DFT results

SrY2O4 [#63], Sr-on-Y antisite defect (SrY)
functional: r2SCAN with HSE06 band edges
remark: further charges may be stable
emission bandwidth at 300 K for electron capture by a center of charge 0: 0.60 eV

Pb4ZrTi3O12 [#107], Al on the Ti site (AlTi), 4b position, fractional coordinates 0, 0.5, 0.27
functional: r2SCAN with HSE06 band edges
remark: further charges may be stable
emission bandwidth at 300 K for electron capture by a center of charge 0: 0.58 eV

alpha-Si3N4 [P31c], Ca on Si's site, site 6c at 0.08 0.51 0
functional: HSE06
emission bandwidth at 300 K for electron capture by a center of charge -1: 0.72 eV

BaZnGaF7 [#14], Tb on the Ba site (TbBa)
functional: r2SCAN with HSE06 band edges
luminescence band width at 300 K for capture of a hole by the defect with charge 0: 0.97 eV

MgSiAsP [#9], Si-site vacancy (VSi)
functional: r2SCAN with HSE06 band edges
remark: further charges may be stable
emission bandwidth at 300 K for electron capture by a center of charge +1: 0.43 eV

Sc2(SeO3)2(SeO4) [#14], C on the O site (CO), at (0.27, 0.72, 0.88) on a 4e lattice site
functional: r2SCAN with HSE06 band edges
emission bandwidth at 300 K for electron capture by a center of charge -1: 0.55 eV

Y2MoO3(SeO3)3 [#2], O-site vacancy (VO), 2i site at (0.04, 0.19, 0.39)
functional: r2SCAN with HSE06 band edges
remark: further charges may be stable
luminescence band width at 300 K for capture of a hole by the defect with charge 0: 0.60 eV

ZnSe, Zr on the Zn site (ZrZn)
functional: HSE06
remark: further charges may be stable
luminescence band width at 300 K for capture of a hole by the defect with charge +1: 0.33 eV